At the PET-OMat-S (machine-learned potential) level, Ag₂AuIn (F222, no. 22) shows an enthalpy of mixing ΔH_mix from the I4/mmm end members Au₃In and Ag₃In of -31.20 meV/atom.